When CH₂N₅⁻ binding to [Ru(H₂O)₆]³⁺ in water (giving [Ru(CH₃N₅)(OH)(H₂O)₄]²⁺ + H₂O) (ligand, in any protonation state: 5-aminotetrazolate) is calculated with PBE0-D3(BJ)/SMD//B3LYP-D4 with 12 explicit outer waters (remark: the same calculation in ωB97M-V/SMD missed its lab check; the method's mean absolute error on like measurements is 2.2 log units), the log K for binding at 25 °C is 12.6. When the ligand exchange [Al(H₂O)₆]³⁺ + Cl⁻ → [AlCl(H₂O)₅]²⁺ + H₂O in water is calculated with ωB97M-V/SMD//B3LYP-D4 with 12 explicit outer waters plus a DLPNO-CCSD(T) correction found without them (remark: the same calculation in ωB97M-V/SMD missed its lab check; the method's mean absolute error on like measurements is 2.3 log units), the log K for binding at 25 °C is -3.2. We ran PBE0-D3(BJ)/SMD//B3LYP-D4 with 12 explicit outer waters on the aqueous equilibrium [Ce(H2O)9]⁴⁺ + HO2⁻ ⇌ [Ce(HO2)(H2O)7]³⁺ + 2 H2O (ligand, in any protonation state: peroxide) (remark: the same calculation in ωB97M-V/SMD missed its lab check; the method's mean absolute error on like measurements is 2.2 log units) and found that its log K for binding at 25 °C is 17.6. We ran ωB97M-V/SMD//B3LYP-D4 with 12 explicit outer waters on [Cu(H₂O)₆]²⁺ + C₂H₂N₃⁻ = [Cu(C₂H₂N₃)(H₂O)₅]⁺ + H₂O (aqueous) (ligand, in any protonation state: 1,2,4-triazole) (remark: this method missed its lab check; the method's mean absolute error on like measurements is 1.8 log units) and found that its log K for binding at 25 °C is 8.3 and its standard Gibbs energy of reaction (ΔrG°) at 25 °C is -47.1 kJ/mol. We ran r2SCAN-D4/SMD//B3LYP-D4 with 12 explicit outer waters on the ligand exchange [Bi(H₂O)₈]³⁺ + F⁻ → [BiF(H₂O)₇]²⁺ + H₂O in water (remark: the same calculation in ωB97M-V/SMD missed its lab check; the method's mean absolute error on like measurements is 1.9 log units) and found that its log K for binding at 25 °C is 3.6. When the complex formation equilibrium C₆H₅N₃ + [Ru(H₂O)₆]²⁺ ⇌ [Ru(C₆H₅N₃)(H₂O)₅]²⁺ + H₂O in aqueous medium (ligand, in any protonation state: benzotriazole) is calculated with r2SCAN-D4/SMD//B3LYP-D4 with no outer waters (remark: the same calculation in ωB97M-V/SMD missed its lab check; the method's mean absolute error on like measurements is 8.8 log units), the log K for binding at 25 °C is 11.7. When the aqueous equilibrium [Au(H2O)2]⁺ + C2H4NO2⁻ ⇌ [Au(C2H4NO2)(H2O)] + H2O (ligand, in any protonation state: glycinate) is calculated with r2SCAN-D4/SMD//B3LYP-D4 with no outer waters (remark: the same calculation in ωB97M-V/SMD missed its lab check; the method's mean absolute error on like measurements is 8.8 log units), the log K for binding at 25 °C is 17.3. We ran ωB97M-V/SMD//B3LYP-D4 with no outer waters on the formation of [Cd(NH₂OH)₂(H₂O)₅]²⁺ from [Cd(NH₂OH)(H₂O)₅]²⁺ and NH₂OH in water (ligand, in any protonation state: hydroxylamine) (remark: this method missed its lab check; the method's mean absolute error on like measurements is 8.1 log units) and found that its log K for binding at 25 °C is -0.8 and its standard Gibbs energy of reaction (ΔrG°) at 25 °C is 4.3 kJ/mol. We ran LC-ωPBE-D3(BJ)/SMD//B3LYP-D4 with no outer waters on the complex formation equilibrium NH₃ + [Hg(H₂O)₆]²⁺ ⇌ [Hg(NH₃)(H₂O)₅]²⁺ + H₂O in aqueous medium (remark: the same calculation in ωB97M-V/SMD missed its lab check; the method's mean absolute error on like measurements is 8.8 log units) and found that its log K for binding at 25 °C is 11.4. We ran PBE0-D3(BJ)/SMD//B3LYP-D4 with no outer waters on C₂H₂N₃⁻ binding to [Cr(H₂O)₆]³⁺ in water (giving [Cr(C₂H₃N₃)(OH)(H₂O)₄]²⁺ + H₂O) (ligand, in any protonation state: 1,2,4-triazole) (remark: the same calculation in ωB97M-V/SMD missed its lab check; the method's mean absolute error on like measurements is 8.8 log units) and found that its log K for binding at 25 °C is 22.5. We ran PBE0-D3(BJ)/SMD//B3LYP-D4 with 12 explicit outer waters on the aqueous equilibrium [Ga(H2O)6]³⁺ + C4H5NO4²⁻ ⇌ [Ga(C4H5NO4)(H2O)3]⁺ + 3 H2O (ligand, in any protonation state: iminodiacetate) (remark: the same calculation in ωB97M-V/SMD missed its lab check; the method's mean absolute error on like measurements is 2.2 log units; a structure keeps a stray imaginary mode) and found that its log K for binding at 25 °C is 20.1. When NO₃⁻ binding to [Cr(H₂O)₆]³⁺ in water (giving [Cr(NO₃)(H₂O)₅]²⁺ + H₂O) (ligand, in any protonation state: nitrate) is calculated with r2SCAN-D4/SMD//B3LYP-D4 with 12 explicit outer waters (remark: the same calculation in ωB97M-V/SMD missed its lab check; the method's mean absolute error on like measurements is 1.9 log units), the log K for binding at 25 °C is -2.0. We ran DLPNO-CCSD(T)/CBS//B3LYP-D4 plus ωB97M-V/SMD solvation with no outer waters on aqueous-phase ligand substitution ([Cu(H₂O)₄]⁺ + C₂H₄N₄ → [Cu(C₂H₄N₄)(H₂O)₂]⁺ + 2 H₂O) (ligand, in any protonation state: 3-amino-1,2,4-triazole) (remark: the same calculation in ωB97M-V/SMD missed its lab check; the method's mean absolute error on like measurements is 9.5 log units) and found that its log K for binding at 25 °C is 9.1. We ran r2SCAN-D4/SMD//B3LYP-D4 with no outer waters on the aqueous equilibrium [Ba(H2O)9]²⁺ + H2PO4⁻ ⇌ [Ba(H2PO4)(H2O)8]⁺ + H2O (ligand, in any protonation state: phosphate) (remark: the same calculation in ωB97M-V/SMD missed its lab check; the method's mean absolute error on like measurements is 8.8 log units) and found that its log K for binding at 25 °C is 1.7. We ran PBE0-D3(BJ)/SMD//B3LYP-D4 with no outer waters on the aqueous equilibrium [Mg(H2O)6]²⁺ + C2H4O7P2⁴⁻ ⇌ [Mg(C2H4O7P2)(H2O)4]²⁻ + 2 H2O (ligand, in any protonation state: 1-hydroxyethane-1,1-diphosphonate) (remark: the same calculation in ωB97M-V/SMD missed its lab check; the method's mean absolute error on like measurements is 8.8 log units) and found that its log K for binding at 25 °C is 27.1. When the aqueous equilibrium [Cu(H2O)6]²⁺ + P2O7⁴⁻ ⇌ [Cu(P2O7)(H2O)4]²⁻ + 2 H2O (ligand, in any protonation state: pyrophosphate) is calculated with PBE0-D3(BJ)/SMD//B3LYP-D4 with no outer waters (remark: the same calculation in ωB97M-V/SMD missed its lab check; the method's mean absolute error on like measurements is 8.8 log units), the log K for binding at 25 °C is 33.3.